Simulation summary

parallel-stacked bilayer MgI$_2$ in the AbC BcA configuration, stacking sequence read from the bottom up, capital letters denote anions
functional: rev-vdW-DF2 with spin-orbit coupling
remark: not checked against measurements
Γ-point valence band edge referenced to the upper vacuum level: -6.163 eV
VBM weight on layer 1 from the bottom: 50 %
VBM weight on layer 2 from the bottom: 50 %
CBM energy at the M point referenced to the top-surface vacuum level: -3.108 eV
share of the CBM partial charge density in layer 1 from the bottom: 50 %
share of the CBM partial charge density in layer 2 from the bottom: 50 %

wurtzite GaN [P63mc], Ag on Ga's site, charge -1, spin 1/2, about C3v symmetry, nucleus: Ga with 4 N at 1.95 to 1.96 Å, 7.3 Å from the atom with the most spin
functional: r2SCAN on HSE06 geometries
remark: the isotropic part lacks core polarization; in a test radical the isotropic part was over 25% off the all-electron value
⁶⁹Ga isotropic hyperfine coupling: 13.2 MHz
dipolar hyperfine coupling T(⁶⁹Ga) (A∥ = A$_{iso}$ + 2T): 0.97 MHz

Si$_3$N$_4$ on the polar planes of Al$_{0.25}$Ga$_{0.75}$N, added Se atom (bonded to 2 Si at 2.27 to 2.29 Å and 1 Al at 2.38 Å; 1.4 Å into the amorphous Si3N4 from the interface at the metal face (0001) of Al0.25Ga0.75N) at an N dangling bond (backed by two Si and one Al) with Se in place of the N (charge 0; 1.4 Å into the amorphous Si3N4 from the interface at the metal face (0001) of Al0.25Ga0.75N) in a stack
functional: PBEsol ΔSCF on HSE06 geometries
remark: atoms' shifts narrowly missed their lab check; one small model of the interface
Se 3d binding-energy shift from gaseous H$_2$Se, with the solid referenced to the VBM of Al$_{0.25}$Ga$_{0.75}$N and the gas to the vacuum level: -9.20 eV

the reaction Hf(NH3)CpCl3* → HfCpCl3* + NH3* on Hf/N-terminated HfN(100)
functional: harmonic transition-state theory on optB88-vdW//rev-vdW-DF2
remark: the same calculation in rev-vdW-DF2 missed its lab check on barriers; an adsorbate's ring lies on the surface, and has nearly left its metal; the barrier may be far too high, as the path may not begin at the reactant's lowest pose
log₁₀ of the forward rate constant k$_f$ (s⁻¹) at 200 °C: 1.5
log₁₀ of the forward rate constant k$_f$ (s⁻¹) at 300 °C: 3.5
log₁₀ of the forward rate constant k$_f$ (s⁻¹) at 400 °C: 4.9

ordered Ga$_{0.125}$Al$_{0.875}$N [Cm], rhenium substituting for gallium, alloy with an ordered atomic arrangement
functional: r2SCAN with HSE06 band edges
zero-phonon line energy E$_{ZPL}$ for capture of an electron by the defect with charge +2: 2.81 eV
relaxation energy for electron capture in charge state +2: 0.65 eV
mean energy of the phonons coupled to electron capture by a center of charge +2: 81 meV
lower limit on the Huang–Rhys factor for electron capture by a center of charge +2: 8.0
classical electron capture barrier ΔE$_b$ (initial charge +2): 1.79 eV
FWHM at 300 K of the luminescence from electron capture by a centre of charge +2: 0.56 eV

a-SiO$_2$ (4.1 OH/nm²), band of the Si-O stretch of OH bonded to Si (mixed with the bend of OH bonded to Si; motion of the slab's own bonds; one mode per cell) at the reacting site after the step O-H* + (O)2MoCl3* → (O)3MoCl2* + HCl (earlier: MoCl5 binds at O-H and loses Cl as HCl, then the grafted group loses Cl as HCl to another O-H), supercell cross-section 1.5 nm²
functional: rev-vdW-DF2
remark: not checked against measurements; one small patch, and a learned potential made the glass; the product may have lower forms
per-cell infrared absorption intensity for light polarized normal to the surface: 9.6 km/mol

gaseous InMe2(CH2SiMe3), name: dimethyl(trimethylsilylmethyl)indium
functional: binary-encounter-Bethe (BEB) theory on G0W0 levels//ωB97X-D3(BJ)
remark: not checked against measurements
k$_{iz}$ (Maxwellian, T$_e$ = 2 eV): 8.1e-16 m³/s
k$_{iz}$ (Maxwellian, T$_e$ = 3 eV): 6.3e-15 m³/s
k$_{iz}$ (Maxwellian, T$_e$ = 5 eV): 4e-14 m³/s
k$_{iz}$ (Maxwellian, T$_e$ = 10 eV): 2e-13 m³/s

amorphous In-Ga-Zn-O (In:Ga:Zn = 2:3:1), O atom (neighbours Ga at 1.87 Å (which has 6 O), In at 2.08 Å (6 O), In at 2.12 Å (5 O); 3.84 Å from the defect) at an O vacancy (charge +2; the missing O was bonded to 2 In and 2 Zn; nearest metals In at 1.8 Å, Zn at 2.0 Å, Zn at 2.3 Å, In at 3.0 Å and Ga at 3.3 Å)
functional: r2SCAN ΔSCF
remark: not checked against measurements; a learned potential made the glass; without the cell's charged background, about 0.2 eV higher per unit of positive charge
O 1s XPS binding energy shift vs. the mean over O atoms in the defect-free film: -0.71 eV